Calculated properties

harmonic transition-state theory on rev-vdW-DF2 predicts that CH3CH(CH3)OH(ads) → CH3C(CH3)OH(ads) + H(ads) on the Cu(111) surface (remark: this method missed its lab check on barriers; the saddle is mainly another motion than the bond's breaking) has a log10 of the forward rate coefficient in s⁻¹ at 200 °C of 0.4, a log10 of the forward rate coefficient in s⁻¹ at 300 °C of 2.6, a log10 of the forward rate coefficient in s⁻¹ at 400 °C of 4.1, a log10(k_rev/s⁻¹) at 300 °C, per site at unit coverages of 10.5 and a log10 γ at 300 °C, γ = reaction probability per gas-surface collision of -9.3. r2SCAN meta-GGA predicts that substitutional Cr on the Hf site in hafnium zirconate [Pc] (alloy with ordered site occupancies, energetically preferred defect structure taken separately for each charge) (remark: the supercell may bias an open shell's anisotropy; not checked against measurements) has a dE_f/dε_∥ ((001) biaxial strain, tension positive, charge state -2, E_F = E_VBM) of 5 meV/% and a ∂E_form/∂ε for [100] uniaxial loading with free lateral relaxation, tensile strain positive, charge -2, Fermi energy at the VBM of 29 meV/%. ωB97M-V/SMD//B3LYP-D4 gives the aqueous cleavage of the Si-O bond of Si(OSiH3)2(SiH3)-OSiH3 (a cluster model of silicon's native oxide) by HF with H3O⁺ (3 additional explicit water molecules, 1 M preassociated etchant, associative pathway) (remark: this method missed its lab check; the change with temperature is unreliable) a free energy of activation ΔG_act (80 °C, max. rise from reactants or any prior minimum) of 74.2 kJ mol⁻¹ and a log10 of the per-bond transition state theory rate in s⁻¹ at 80 °C with 1 M preformed etchant complex of 1.9. r2SCAN on r2SCAN+rVV10 geometries predicts that reacted SiH3(NMe2) (split into C2H8NSi (on Mo and O) and H (on Mo)) on Mo(110), with half a layer of O in threefold hollows (2×1) (coverage 0.89 per nm²) (remark: other products may be lower) has an electron work function (EWF) with adsorbate of 4.01 eV. HSE06 on r2SCAN geometries predicts that an In atom (bonded to 5 O at 2.07 to 2.29 Å) in amorphous indium-gallium oxide (3:1 In:Ga) (pristine, quenched model 4) (remark: such values missed their lab check, which had only other elements; a learned potential made the glass) has a ¹¹⁵In quadrupolar coupling constant C_Q of 144 MHz. LAK on r2SCAN geometries gives a Zn atom (bonded to 4 O; 3.99 Å from the defect) at interstitial H (charge +1; as a hydroxyl; nearest metals Zn at 2.6 Å, In at 2.6 Å, In at 2.7 Å, Ga at 3.4 Å and Ga at 3.4 Å) in amorphous phase of InGaZnO4 (270 K/ps quench) (remark: such values missed their lab check; a learned potential made the glass) a ⁶⁷Zn quadrupole coupling constant (C_Q) of 10.7 MHz. r2SCAN+rVV10 on rescaled r2SCAN geometries gives interstitial F in ScAl [Pm-3m] (under 1 bar of F2, if no compound forms) (remark: not checked against measurements; beyond the dilute limit, so only a formal value) a base-10 logarithm of the solid solubility of fluorine at 100 °C in atoms per matrix atom of 39.7, a base-10 logarithm of the solid solubility of fluorine at 400 °C in atoms per matrix atom of 20.5 and a base-10 logarithm of the solid solubility of fluorine at 800 °C in atoms per matrix atom of 11.7. ωB97X-D3(BJ) predicts that the insertion SiH2(CH3)2(g) + SiH2(g) → CH3SiH(CH3)SiH3(g) has a r_Si–H (broken bond, product geometry) of 3.19 Å, a Mayer's bond order for the ruptured silicon-hydrogen bond in the reaction product of 0.00, a Si-Si distance (new bond in the product) of 2.33 Å, a Si-Si Mayer bond order (new bond in the product) of 0.94, a r(Si–H) for the bond formed in the product of 1.49 Å and a MBO of the newly formed Si–H bond in the product of 0.95. r2SCAN meta-GGA gives an In atom (bonded to 6 O; 2.54 Å from the defect) at interstitial H (charge +1; as a hydroxyl; nearest metals Ga at 2.4 Å, In at 2.5 Å, Ga at 2.7 Å, Ga at 2.8 Å and In at 3.2 Å) in amorphous In-Ga-Zn oxide (In:Ga:Zn = 2:2:1) (remark: such values missed their lab check, which had only other elements; a learned potential made the glass) a ¹¹⁵In quadrupolar coupling constant C_Q of -288 MHz and a η_Q of 0.66. HSE06-D3(BJ) on r2SCAN+rVV10 geometries gives an antiparallel bilayer of SnS2 on ZrS2 midway between AbC AcB and AbC BaC stacking (anion positions in capital letters, lowest plane first, strained to remove the lattice mismatch) (remark: not checked against measurements; sensitive to the layer spacing, which this method didn't relax) an energy referenced to the AbC AcB stacking order of 28.89 meV per unit cell. ωB97M-V//ωB97X-D3(BJ) gives the reactant-side complex along the gas-phase abstraction path from RhH(CO)4 + CH3 to Rh(CO)4 + CH4 (spin multiplicity 2) (remark: not checked against measurements) a H(298 K) − ΣH(free reactants, 298 K) of 0.5 kJ mol⁻¹. rev-vdW-DF2 gives the reaction cymene* + O* → cyclo[C(CH(CH2)(CH3))CHCHC(CH3)CHCH]* + OH* on Ru(10-15) (cymene: p-cymene) (remark: this method missed its lab check) an E_act vs. separately adsorbed reactants of 1.50 eV. r2SCAN meta-GGA predicts that an O vacancy in sinoite (disilicon dinitride oxide) (net charge +2 e) (remark: the vacancy's electrons may be shared out unevenly) has an average Bader charge of 2 Si atoms 2.2 Å from the defect center of 2.95 e, an average Bader charge of 2 N atoms 2.7 Å from the defect center of -2.28 e, an average Bader charge of 4 N atoms 2.8 Å from the defect center of -2.28 e, an average Bader charge of 2 O atoms 3.3 Å from the defect center of -1.63 e, an average Bader charge of 2 Si atoms 3.4 Å from the defect center of 3.13 e and an average Bader charge of 2 N atoms 3.5 Å from the defect center of -2.31 e. r2SCAN+rVV10//rev-vdW-DF2 predicts that CH4 adsorbed on Si-terminated Mo5Si3(110) (remark: the same calculation in rev-vdW-DF2 missed its lab check) has an E_ad (negative = bound) of -0.16 eV. r2SCAN-D4//PBE0-D3(BJ) gives the gas-phase reaction SnCl3(OMe) → SnHCl3 + HCHO (remark: not checked against measurements) a one-step enthalpic barrier at 298 K of 213.3 kJ mol⁻¹. RPBE on rescaled rev-vdW-DF2 geometries gives inward diffusion of O at the Si-terminated TaSi2(10-12) surface (the most weakly bound atom of an adsorbed layer of 4.9 O atoms/nm² (5 per cell), with the others left on the surface, from its most stable site on the surface to that up to 2.15 Å deep) (remark: not checked against measurements; the saddle leads to a state with a displaced host atom) an E_a (overall, without ZPE) of 1.56 eV.